Calculated properties

amorphous Si3N4 with 4.3 NH2 and 4.3 NH per nm², carrying the product of Mo(CO)6 → Mo(CO)5* + CO, reaction Mo(CO)5* + H2 → Mo(CO)4(H2)* + CO, 1.16 nm² cell / r2SCAN+rVV10 (remark: its edge-sharing tetrahedra may be unusually reactive; one patch of a glass that a learned potential made; the slab has a lower form) / newly formed Mo-H bond length in the product 2.00 angstrom
α-cristobalite SiO2(101) with 4.9 single silanols per nm², reaction O-Mo(NMe2)3* → O-MoH(NMe2)2* + MeN=CH2 (β-hydride elimination; following O-H* + Mo(NMe2)4 → O-Mo(NMe2)3* + HNMe2; the grafted Mo is bonded to one O of the surface), 1.63 nm² cell / r2SCAN+rVV10 (remark: a structure isn't fully relaxed) / new Mo-H bond length in the product 1.72 angstrom
(0001)-oriented AlN (uppermost Al sites ¾ NH2, ¼ NH3) with N-bound MoOCl3 left by HCl elimination between MoOCl4 and a surface N-H group, reaction MoOCl3* + H2 → MoHOCl2* + HCl, 1.00 nm² cell / r2SCAN+rVV10 (remark: the polar slab has an unscreened field; the precursor's own reaction is doubtful; the reference surface relaxed to a lower form) / newly formed Mo-H bond length in the product 1.74 angstrom
amorphous Al2O3 with 7.2 OH per nm², carrying the product of MoCl5 → MoCl4* + Cl* (with one of the surface's O pulled off it and onto the Mo in the product's settled form, so that the unit has no bond to the surface), reaction MoOCl4* + H2 → MoHOCl3* + HCl, 1.11 nm² cell / r2SCAN+rVV10 (remark: one patch of a glass that a learned potential made; the precursor's own reaction is doubtful; the slab has a lower form) / newly formed Mo-H bond length in the product 1.71 angstrom